| Formula | System | Method | Remark | Interlayer spacing between cation layers 1 and 2 (numbered from the surface, averaged over both faces) [Å] | Interlayer spacing between cation layers 2 and 3 (numbered from the surface, averaged over both faces) [Å] |
|---|---|---|---|---|---|
| a free-standing (100) film of 7 cation layers cut from tetragonal (P42/nmc) Hf0.5Zr0.5O2 | indexed on a 3.6 × 3.6 × 5.2 Å cell, Hf and Zr in alternate planes, bare | r2SCAN+rVV10 | not checked against measurements; it may have no barrier to the lower form; only metastable | 1.512 | 1.945 |